Calculated properties

Q: What does revPBE give for Na₆SbPS₈ (P4̄, no. 81) (remark: doubtful: it includes the strain energy of another functional's geometry)?
A: The E_mix (ref. Na₃PS₄ and Na₃SbS₄, both P4̄21c) is 5.759 meV atom⁻¹.

Task: estimate the DFT-PBE result for delta-tungsten mononitride (P6̄m2, no. 187).
Answer: lattice constant a 2.869 Å and c-axis length 2.900 Å
When it is measured, a = 2.893, c = 2.826 Å (simple hexagonal, 298 K).

Task: estimate the WC result for NiSc (P4/mmm, no. 123) (under +3% of biaxial strain in the (001) plane).
Answer: density of states within about 0.4 eV of the Fermi energy 0.717 states/eV per atom

Q: What does DFT-r2SCAN give for a (110) slab of MoGeSi (C2/m, no. 12) (12.0 Å film)?
A: The density of states within about 0.2 eV of the Fermi energy is 0.458 states/eV per atom.

Task: estimate the DFT-r2SCAN result for InAl3O6 (R3).
Answer: lattice constant a 4.952 Å and c-axis length 13.31 Å

Task: estimate the RPBE+D3 result for V_Se⁰ (next to 1 Mg and 3 Zn) in MgZnSSe (P3m1, no. 156) (48-atom cell, from the pure elements) (remark: doubtful: it includes the strain energy of another functional's geometry).
Answer: defect formation enthalpy ΔHf 3.73 eV

Q: What does DFT-PBEsol give for B2 thorium monoarsenide?
A: The density of states within about 0.4 eV of the Fermi energy is 0.716 states/eV per atom, the Voigt–Reuss–Hill shear modulus is 46.67 GPa, the polycrystalline Young's modulus (Hill) is 122.1 GPa, the elastic stiffness c11 is 184.0 GPa, the elastic stiffness c12 is 67.16 GPa and the elastic stiffness c44 is 40.15 GPa.

Task: estimate the PET-OMat-S (machine-learned potential) result for FeCo2Ni2 (I4/mmm).
Answer: B0 177 GPa

Task: estimate the AM05 result for LuAP (LuAlO₃) (R3c, no. 161).
Answer: average volume per atom 10.0 Å³ per atom

Q: What does DFT-PBEsol give for CoWMo₂Si₈ (Immm, no. 71)?
A: The density of states within about 0.4 eV of the Fermi energy is 0.308 states/eV per atom, the Voigt–Reuss–Hill shear modulus is 141.4 GPa, the polycrystalline Young's modulus (Hill) is 346.9 GPa and the maximum zone-centre phonon frequency ω_max of the modelled cell is 437.5 cm-1.

Task: estimate the PET-MAD-S 1.6+D3(BJ) (machine-learned potential) result for ordered ZnTe₀.₇₅S₀.₂₅ (P4̄3m, no. 215).
Answer: maximum zone-centre phonon frequency ω_max of the modelled cell 267.0 cm-1 and E_mix (ref. ZnTe and ZnS, both F4̄3m) 42.25 meV atom⁻¹

Q: What does vdW-DF-C09 give for V_Al⁰ in zincblende aluminum phosphide (54-atom cell, P-rich) (remark: doubtful: it includes the strain energy of another functional's geometry)?
A: The defect formation enthalpy ΔHf is 3.78 eV.

Q: What does LDA (VWN) give for a (111) film of LuGa₃ (about 10 Å thick) (remark: doubtful)?
A: The density of states within about 0.2 eV of the Fermi energy is 0.457 states/eV per atom.

Q: What does DFT-PBE give for a (110) slab of tetrataenite (NiFe) (5.3 Å film) (remark: doubtful)?
A: The degree of spin polarisation around EF is -67.44 %.

Task: estimate the DFT-PBEsol result for the (11-20) surface of GaAlPAs (P3m1) (9.8 Å film).
Answer: conduction band minimum below the vacuum level 4.02 eV

Q: What does LAK give for BiSbSeTe₂ (Cm, no. 8)?
A: The hole conductivity effective mass (directional harmonic mean) is 0.075 m_0.

Task: estimate the DFT-PBE result for N_O (3-fold site) in M'-yttrium tantalate (P2/c, no. 13) (12.5% N).
Answer: total magnetization of the cell 1 μ_B and maximum spin magnetic moment on a single atom 0.545 μ_B

Q: What does DFT (LDA) give for SnPbPBr (P2/m, no. 10)?
A: The average volume per atom is 26.8 Å³ per atom.

Task: estimate the MACE-MPA-0 (machine-learned potential) result for a (010) slab of Hf₃CoPd₂Ge₃ (Amm2, no. 38) (5.9 Å film).
Answer: surface formation energy 1.98 J/m^2

Q: What does DFT-PBE give for a (001) film of tin dioxide (SnO₂) (about 8 Å thick, with Si for the outermost Sn)?
A: The ionization potential is 7.72 eV.

Task: estimate the PW91 result for the (110) surface of HfTiC2 (P4/mmm) (8.9 Å film).
Answer: workfunction 4.05 eV

Task: estimate the rev-vdW-DF2 result for a sheet of HfPtS2Se2 (Pm) (1 layer) (remark: doubtful).
Answer: ionization potential 5.88 eV

Q: What does DFT (LDA) give for Liᵢ⁰ in CuAlTi₂O₆ (R3, no. 146) (40-atom cell, from the pure elements) (remark: doubtful: it includes the strain energy of another functional's geometry)?
A: The defect formation enthalpy ΔHf is -0.34 eV.

Q: What does DFT-PBE give for Cs_Ba (site 1 of 2) in BaNbO₃ (P6₃/mmc, no. 194) (1 in 6)?
A: The density of states within about 0.4 eV of the Fermi energy is 0.244 states/eV per atom.